Computed values

Crystal, Theory, Remark, Result
oxygen on a monolayer of Ir on Cu(111) at +6% strain, "BEEF-vdW (VASP, free layers: 3, k points: 12, layers: 6, spin orbit: False)", -, O adsorption energy at 1/4 ML -1.95 eV; upright O vibration at 1/4 ML 513 cm⁻¹
O on Pd–Rh–Pd(111) under +2% strain, the mean of r2SCAN and BEEF-vdW, -, O adsorption energy at 1/4 ML -1.31 eV; upright O vibration at 1/4 ML 409 cm⁻¹; energy of swapping the top two layers under oxygen -0.26 eV/atom
oxygen adsorbed on a single atomic layer of copper on rhodium (111), the mean of r2SCAN and BEEF-vdW, -, O adsorption energy at 1/4 ML -1.95 eV; O adsorption energy from 1/4 to 1/2 ML -0.82 eV; O adsorption energy from 1/2 to 1 ML 0.77 eV; change in work function at 1/4 ML 0.89 eV; upright O vibration at 1/4 ML 426 cm⁻¹; energy of swapping the top two layers under oxygen 0.018 eV/atom
O adsorbed on the Sc/Lu/Sc(0001) sandwich structure, the mean of r2SCAN and BEEF-vdW, a layer is far from its own lattice, O adsorption energy at 1/4 ML -6.49 eV; energy of swapping the top two layers under oxygen 0.23 eV/atom
O on the Rh(111)-supported Pd monolayer with an interlayer of Ir (slab strained by +1%), "RPA (VASP, free layers: 2, k points: 12, layers: 4)", -, O adsorption energy at 1/4 ML -1.10 eV
oxygen adsorbed on Nb(110) strained by +2%, "HSE06 (VASP, free layers: 2, layers: 4)", -, O adsorption energy at 1/4 ML -5.09 eV; change in work function at 1/4 ML -0.26 eV
oxygen adsorbed on a single atomic layer of zinc on rhenium (0001), "r2SCAN (VASP, free layers: 2, k points: 12, layers: 4)", -, O adsorption energy at 1/4 ML -2.15 eV; change in work function at 1/4 ML 0.58 eV
adsorbed oxygen on a single-layer Rh skin on Au(111) (slab strained by +1%), HSE06 (VASP), -, O adsorption energy at 1/4 ML -3.43 eV; O adsorption energy from 1/4 to 1/2 ML -2.59 eV; change in work function at 1/4 ML -0.03 eV
chemisorbed O on 1 ML of Pt on Au-covered Ag(111), "BEEF-vdW (VASP, free layers: 2, k points: 12, layers: 4)", -, O adsorption energy at 1/4 ML -1.41 eV
oxygen on V(110) at -3% strain, "BEEF-vdW (VASP, free layers: 2, k points: 12, layers: 4)", -, O adsorption energy at 1/4 ML -4.79 eV; O adsorption energy from 1/4 to 1/2 ML -4.04 eV
chemisorbed O on 1 ML of Rh on Ru-covered Os(0001), "HSE06 (our DFT code, free layers: 2, k points: 12, layers: 4, vacuum ang: 18)", -, O adsorption energy at 1/4 ML -1.84 eV; change in work function at 1/4 ML 0.72 eV
oxygen adsorbed on Re(0001) strained by +6.5%, "HSE06 (VASP, free layers: 2, k points: 12, layers: 4)", -, O adsorption energy at 1/4 ML -4.03 eV; change in work function at 1/4 ML 0.09 eV
oxygen adsorbed on Al(111) strained by +7.5%, the mean of r2SCAN and BEEF-vdW, -, O adsorption energy at 1/4 ML -4.49 eV; O adsorption energy from 1/4 to 1/2 ML -5.00 eV; O adsorption energy from 1/2 to 1 ML -5.38 eV; change in work function at 1/4 ML -0.10 eV; upright O vibration at 1/4 ML 361 cm⁻¹; energy of swapping the top two layers under oxygen 0.00 eV/atom
oxygen adsorbed on Co(0001) strained by -3%, "r2SCAN (VASP, free layers: 2, k points: 12, layers: 4)", -, O adsorption energy at 1/4 ML -2.61 eV; O adsorption energy from 1/4 to 1/2 ML -1.55 eV; O adsorption energy from 1/2 to 1 ML -0.58 eV
O-covered Ni monolayer on Ni/Cu(111) under a strain of -1%, the mean of r2SCAN and BEEF-vdW, -, O adsorption energy at 1/4 ML -2.44 eV; energy of swapping the top two layers under oxygen 0.00 eV/atom
oxygen on the (111) face of rhodium, the mean of r2SCAN and BEEF-vdW, -, O adsorption energy at 1/4 ML -1.93 eV; O adsorption energy from 1/4 to 1/2 ML -1.57 eV; O adsorption energy from 1/2 to 1 ML -0.66 eV; change in work function at 1/4 ML 0.63 eV; upright O vibration at 1/4 ML 468 cm⁻¹; energy of swapping the top two layers under oxygen 0.00 eV/atom
O on Al–Au–Al(111) under +2% strain, the mean of r2SCAN and BEEF-vdW, -, O adsorption energy at 1/4 ML -4.81 eV; O adsorption energy from 1/4 to 1/2 ML -4.96 eV; energy of swapping the top two layers under oxygen 2.4 eV/atom
oxygen adsorbed on Pd(111) strained by -3%, r2SCAN (our DFT code), -, O adsorption energy at 1/4 ML -1.19 eV; O adsorption energy from 1/4 to 1/2 ML -0.48 eV
oxygen on Cu(111) at +1% strain, the mean of r2SCAN and BEEF-vdW, -, O adsorption energy at 1/4 ML -1.60 eV; O adsorption energy from 1/4 to 1/2 ML -0.31 eV; O adsorption energy from 1/2 to 1 ML 1.11 eV; change in work function at 1/4 ML 0.99 eV; upright O vibration at 1/4 ML 458 cm⁻¹; energy of swapping the top two layers under oxygen 0.00 eV/atom
oxygen on a monolayer of Mo on Pd(111), RPA (GPAW), -, O adsorption energy at 1/4 ML -4.03 eV
oxygen on the (111) face of gold, r2SCAN (VASP), -, O adsorption energy at 1/4 ML -0.07 eV; change in work function at 1/4 ML 0.46 eV
oxygen on a monolayer of Co on Ni(111) at +3.6% strain, the mean of r2SCAN and BEEF-vdW, -, O adsorption energy at 1/4 ML -2.85 eV; O adsorption energy from 1/4 to 1/2 ML -1.91 eV; O adsorption energy from 1/2 to 1 ML -1.37 eV; change in work function at 1/4 ML 0.49 eV; upright O vibration at 1/4 ML 452 cm⁻¹; energy of swapping the top two layers under oxygen 0.049 eV/atom
oxygen on a monolayer of Pt on Ir on Pt(111) at -2.3% strain, the mean of r2SCAN and BEEF-vdW, -, O adsorption energy at 1/4 ML -0.80 eV; upright O vibration at 1/4 ML 463 cm⁻¹; energy of swapping the top two layers under oxygen -0.25 eV/atom
oxygen adsorbed on a single atomic layer of aluminum on platinum (111), "r2SCAN (VASP, cutoff ev: 600, free layers: 3, k points: 16, layers: 6, spin orbit: False)", -, O adsorption energy at 1/4 ML -4.90 eV; upright O vibration at 1/4 ML 457 cm⁻¹